Computed values

* a-Si3N4 slab terminated by NH2 (4.3 nm⁻²) and NH (4.3 nm⁻²), reaction C2F3O2* + H* → CF3COOH at a full inhibitor layer of CF3COOH (bound by CF3COOH + NH2* → C2O2F3* + NH3; 3.4 per nm²), 1.16 nm² supercell: r2SCAN+rVV10 (remark: its edge-sharing tetrahedra may be unusually reactive; one patch of a glass that a learned potential made; the slab has a lower form) length of the new N-Si bond in the product 1.80 Å
* otherwise H-passivated 4H-SiC(0001), reaction NH3(g) → NH2* + H* (dissociative adsorption) at two neighbouring top atoms (bare Si and bare Si), 0.98 nm² surface cell: r2SCAN+rVV10 N-Si bond length of the newly formed bond in the product 1.71 Å, H-Si bond length of the newly formed bond in the product 1.49 Å